ωB97X-D3(BJ) run on gaseous Ca(allyl)⁻, singlet, anion of: (allyl)calcium finished: minimum center–ligand bond length r(Ca–C) = 2.634 Å, maximum centre-to-ligand Ca–C distance = 2.654 Å